Simulation summary

ZnSc2S4 in Fd-3m, interstitial H, in the growth that favours it most / r2SCAN with HSE06 band edges / formation energy with Fermi level in mid gap: 1.04 eV
Ba2HoInSe5 in Cmc21, (100) surface, ending in half a plane of Ba2HoInSe5 over Ba2HoInSe5 / r2SCAN+rVV10 (remark: 4f levels left out) / computed gap at face: 1.34 eV
ZnPt2RhSc4 in No. 166, (01-12) face, RhZn termination above 2 Sc and, on the other side, 2 Sc termination above 2 Pt / r2SCAN / mean surface energy: 1.55 J/m² / mean tensile surface stress averaged over directions: 1.7 N/m
Mg5B3O9F in No. 62, V(O), 8d site (0.01, 0.14, 0.81) / r2SCAN with HSE06 band edges (remark: further charges may be stable) / emission width at 300 K (electron capture at charge +1): 1.00 eV